First-principles data

Ge(111), with one H on each top Ge atom, etch step (*Ge)SiI3 → *GeI + SiI2(g) (SiI2 leaving), 1.25 nm² cell / rev-vdW-DF2//r2SCAN+rVV10 (remark: not checked against measurements) / ΔE to the adsorbed products, before desorption: 0.84 eV
bare (112̄0) face of 4H-SiC, etch step SOCl2(g) → 2 Cl (each on 1 Si) + SO (on 1 C and 1 Si) (SOCl2 breaking its S-Cl bond), surface unit cell of 1.07 nm² / RPBE//r2SCAN+rVV10 (remark: not checked against measurements) / ΔE_rxn (separated reactants → product): -2.39 eV
the reaction Al(CH3CH(CH2)CH3)(acac)* → Al(CH3CH(CH2)CH3)* + acac* on Al/Ru-terminated RuAl(110), acac: acetylacetonate / RPBE//rev-vdW-DF2 (remark: this method puts whole depositions too far uphill) / surface reaction energy ΔE, each adsorbate in its own cell: 0.18 eV
CH₂-bridged OSG (SiCOH) with CH₂ at 25% of the bridging sites (modeled as Si₃₂C₁₆O₄₈H₃₂), reaction Si-O + H2S → Si-SH + H-O of one molecule with one Si-O bond, scission of one 1.63 Å bond chosen for its low-lying transition state, with 3 O and 1 C around the attacked silicon and 2 Si subtending 138° at the leaving oxygen / PBE0-D3(BJ) on r2SCAN+rVV10 geometries (remark: the same calculation in r2SCAN+rVV10 missed its lab check on reaction energies; the glass is a bond-switching model) / reaction energy relative to the gas-phase molecule and the pristine glass (negative = exothermic): 0.86 eV
otherwise H-covered diamond(001)-2×1, reaction NH2* → NH* + H* (decomposition of an adsorbed fragment; the group's H moves to a surface C atom that is bonded to its site) at the two atoms of one dimer (C-NH2 and bare C), surface cell area 1.01 nm² / ωB97M-V//r2SCAN+rVV10 with a CCSD(T) cluster correction (remark: not checked against measurements) / reaction energy (ΔE_rxn): -0.31 eV
the reaction Rh(CH2CHCH2)2* + H* → Rh(CH2CHCH2)* + CH3CHCH2* on Rh(100) / rev-vdW-DF2 (remark: this method puts whole depositions too far uphill) / surface reaction energy ΔE, each adsorbate in its own cell: 0.35 eV
the reaction CH3CH2I* → C2H5* + I* on Ru(0001) precovered with 1.3 cod per nm², 1.59 nm² cell, cod: 1,5-cyclooctadiene / RPBE//rev-vdW-DF2 (remark: not checked against measurements) / surface reaction energy ΔE, each adsorbate in its own cell: -1.19 eV
reaction Co(EtCp)2* → Co(EtCp)* + (EtCp)* on Co/Si-terminated CoSi2(110) / RPBE//rev-vdW-DF2 (remark: this method puts whole depositions too far uphill) / surface reaction energy ΔE, each adsorbate in its own cell: -0.97 eV